Calculated properties

With PBEsol+DMFT, we obtain for TiCr$_{2}$AlC$_{2}$ (P6$_{3}$/mmc, #194) a largest paramagnetic-state d-shell local moment at long times of 0.554 μ_B, a largest unscreened (instantaneous) d-shell local moment of 1.982 μ_B and a quasiparticle mass renormalization of 1.533.
Calculations on Ru9Al (P-6m2) with PBEsol+DMFT yield a largest paramagnetic-state d-shell local moment at long times of 0.103 μ_B, a largest unscreened (instantaneous) d-shell local moment of 1.584 μ_B and a quasiparticle mass renormalization of 1.180.
Calculations on Cr2OSBr2 (Pmmn) (at 1 GPa) with PBEsol+DMFT yield a largest paramagnetic-state d-shell local moment at long times of 3.084 μ_B and a largest unscreened (instantaneous) d-shell local moment of 3.261 μ_B.
Calculations on TiS$_{2}$ (P4$_{2}$/mnm, #136) with PBEsol+DMFT yield a largest paramagnetic-state d-shell local moment at long times of 0.000 μ_B and a largest unscreened (instantaneous) d-shell local moment of 1.462 μ_B.
Calculations on NbPtS$_{2}$Se$_{2}$ (Pm, #6) (at 4 GPa) with PBEsol+DMFT yield a largest paramagnetic-state d-shell local moment at long times of 0.156 μ_B, a largest unscreened (instantaneous) d-shell local moment of 1.686 μ_B and a quasiparticle mass renormalization of 1.065.
Calculations on rock-salt NbC (-0.8% biaxial strain in the (110) plane) with PBEsol+DMFT yield a largest paramagnetic-state d-shell local moment at long times of 0.000 μ_B, a largest unscreened (instantaneous) d-shell local moment of 1.653 μ_B and a quasiparticle mass renormalization of 1.055.
Calculations on TaNi$_{4}$ (I4/m, #87) with PBEsol+DMFT yield a largest paramagnetic-state d-shell local moment at long times of 0.118 μ_B, a largest unscreened (instantaneous) d-shell local moment of 1.033 μ_B and a quasiparticle mass renormalization of 1.420.
With PBEsol+DMFT, we obtain for Ni2GeO4 (Fd-3m) (-1.5% uniaxial strain along [110]) a largest paramagnetic-state d-shell local moment at long times of 1.873 μ_B and a largest unscreened (instantaneous) d-shell local moment of 1.907 μ_B.
With PBEsol+DMFT, we obtain for CoPd$_{4}$In$_{3}$ (P2/m, #10) a largest paramagnetic-state d-shell local moment at long times of 1.463 μ_B, a largest unscreened (instantaneous) d-shell local moment of 1.764 μ_B and a quasiparticle mass renormalization of 4.449.
Calculations on Ni5PbAs (P4/mmm) (on the lattice of Ni5GeAs) with PBEsol+DMFT yield a largest paramagnetic-state d-shell local moment at long times of 0.060 μ_B, a largest unscreened (instantaneous) d-shell local moment of 0.959 μ_B and a quasiparticle mass renormalization of 1.302.
Calculations on CdFe3N4 (Pc) with PBEsol+DMFT yield a largest paramagnetic-state d-shell local moment at long times of 0.515 μ_B, a largest unscreened (instantaneous) d-shell local moment of 1.962 μ_B and a quasiparticle mass renormalization of 1.533.
Calculations on FeGe2 (I4/mcm) (-0.75% uniaxial strain along [001]) with PBEsol+DMFT yield a largest paramagnetic-state d-shell local moment at long times of 0.927 μ_B, a largest unscreened (instantaneous) d-shell local moment of 1.892 μ_B and a quasiparticle mass renormalization of 2.612.